We ran PBE0-D3(BJ)//ωB97X-D3(BJ) on the gas-phase dissociative ionization e⁻ + RuCpH(CO) → RuCpH + CO⁺ + 2 e⁻ (remark: not checked against measurements) and found that its thermochemical threshold energy at 0 K is 16.30 eV. When the gas-phase dissociative electron attachment e⁻ + Mo(NtBu)Me → Mo(NtBu)⁻ + CH3 is calculated with r²SCAN-D4//ωB97X-D3(BJ) (remark: not checked against measurements), the thermochemical threshold energy at 0 K is 2.11 eV. We ran CCSD(T)//ωB97X-D3(BJ) on the electron-induced loss of a singly charged fluorine cation from gas-phase GeF(OH)2 leaving neutral Ge(OH)2 and 2 free electrons (remark: not checked against measurements) and found that its thermochemical threshold energy at 0 K is 20.42 eV. We ran r²SCAN-D4//ωB97X-D3(BJ) on the gas-phase ion-pair formation e⁻ + GeHMe2 → GeHMe⁺ + CH3⁻ + e⁻ (remark: not checked against measurements) and found that its thermochemical threshold energy at 0 K is 10.53 eV. When the gas-phase dissociative electron attachment e⁻ + Cl2O → ClO + Cl⁻ is calculated with r²SCAN-D4//ωB97X-D3(BJ) (remark: not checked against measurements), the thermochemical threshold energy at 0 K is -2.24 eV. We ran PBE0-D3(BJ)//ωB97X-D3(BJ) on the electron-induced loss of a singly charged chlorine cation from gas-phase CFCl3 leaving neutral CFCl2 and 2 free electrons and found that its thermochemical threshold energy at 0 K is 16.06 eV. We ran r²SCAN-D4//ωB97X-D3(BJ) on the gas-phase ion-pair formation e⁻ + TiF3Cl → TiF2Cl⁺ + F⁻ + e⁻ (remark: not checked against measurements) and found that its thermochemical threshold energy at 0 K is 11.55 eV. We ran r²SCAN-D4//ωB97X-D3(BJ) on the gas-phase dissociative electron attachment e⁻ + IrCp(C2H4)2 → Ir(C2H4)2⁻ + Cp (remark: not checked against measurements) and found that its thermochemical threshold energy at 0 K is 2.76 eV. We ran r²SCAN-D4//ωB97X-D3(BJ) on the gas-phase dissociative ionization e⁻ + AlMeBr2 → AlMeBr + Br⁺ + 2 e⁻ (remark: not checked against measurements) and found that its thermochemical threshold energy at 0 K is 16.13 eV. We ran r²SCAN-D4//ωB97X-D3(BJ) on the gas-phase electron-impact dissociative ionization e + TaO2(OH) → TaO2⁺ + OH + 2e (remark: not checked against measurements) and found that its thermochemical threshold energy at 0 K is 13.59 eV. We ran ωB97M-V//ωB97X-D3(BJ) on the gas-phase dissociative electron attachment e⁻ + HfF3Cl → HfF3 + Cl⁻ (remark: not checked against measurements) and found that its thermochemical threshold energy at 0 K is 1.75 eV. When the gas-phase dissociative ionization e⁻ + GaMe(OEt) → GaMe⁺ + OEt + 2 e⁻ is calculated with CCSD(T)//ωB97X-D3(BJ) (remark: not checked against measurements; a structure keeps a stray imaginary mode), the thermochemical threshold energy at 0 K is 10.23 eV.